rock-salt PbTe(001) slab, 16.1-Å-thick slab | HSEsol | computed band gap: 1.14 eV; vs experimental value: bulk PbTe (rock salt, Fm-3m): band gap = 0.31 eV (300 K)
Mg$_{2}$SnSiN$_{4}$(100) slab (space group I$\bar{4}$, no. 82), 7.1-Å-thick slab | PBEsol | work function: 5.42 eV